Computed values

With rev-vdW-DF2, we obtain for an ordered monolayer of the sulfonic acid C4H10O3S (R-SO3H → RSO3* + ½ H2, R = butyl) on uncoated RuAl(110) substrate (3.19 molecules per nm², 2 per cell) (remark: this kind of calculation missed its lab check; r2SCAN+rVV10's magnetism here may be an artefact; such tilts were far too large) an average cant angle of the tails, measured from the surface normal of 84.5 °.